DFT results

HSE06 predicts that fluorine incorporated on the oxygen sublattice neighboring fluorine incorporated on the oxygen sublattice (F_{O}–F_{O}) in hafnia (space group Pca21) (charge +1, spin 1/2, on the O site with 3 Hf at a mean 2.10 Å and the O site with 3 Hf at a mean 2.10 Å, about C1 symmetry, nucleus: Hf with 7 O at 2.07 to 2.25 Å, 3.18 Å from the atom with the most spin) (remark: hardly checked against measurements for such a metal; this charge is never the stable one; the electron may be partly the host's own; the orbital term is left out, and may be large; the isotropic part lacks core polarization) has a principal component of A(¹⁷⁷Hf) with the smallest absolute value of 7.41 MHz, a ¹⁷⁷Hf HFC principal value Aii (second largest in magnitude) of -14.3 MHz and a ¹⁷⁷Hf principal hyperfine coupling constant (largest in magnitude) of -18.6 MHz.